With PBEsol (partly with r2SCAN force constants) + T-matrix and Boltzmann transport, we obtain for silicon-site arsenic in 3C-silicon carbide (1E20 defects/cc, defect charge +1, free-carrier scattering off) (remark: the same calculation in r2SCAN missed its lab check on dopants that give free carriers; the defect's scattering is probably a little low) an average inverse relaxation time for phonon-defect scattering at 2 THz of 0.24 ns⁻¹, an average inverse relaxation time for phonon-defect scattering at 3 THz of 1.6 ns⁻¹, an average inverse relaxation time for phonon-defect scattering at 4 THz of 7.9 ns⁻¹, an average inverse relaxation time for phonon-defect scattering at 6 THz of 150 ns⁻¹, an average inverse relaxation time for phonon-defect scattering at 8 THz of 95 ns⁻¹ and an average inverse relaxation time for phonon-defect scattering at 12 THz of 46 ns⁻¹.